First-principles data

Q: What does r2SCAN+rVV10 give for LaAsP [#14]?
A: The shear modulus is 44 GPa and the Young's modulus is 109 GPa.

Q: What does r²SCAN give for Ta3HfC2 [#164]?
A: The shear modulus is 94 GPa and the Young's modulus is 249 GPa.